N-decorated O vacancy near the interface of amorphous SiO2 on amorphous InGaZnO4, 5.6 Å from interface 1 on the amorphous SiO2 side
functional: TASK
remark: one site in one model; a metastable level in HSE06; the same calculation in HSE06 missed its lab check
thermodynamic charge-state transition energy (+2/+1) measured from the valence band top of amorphous InGaZnO4: 0.49 eV
thermodynamic charge-state transition energy (+1/0) measured from the valence band top of amorphous InGaZnO4: 0.10 eV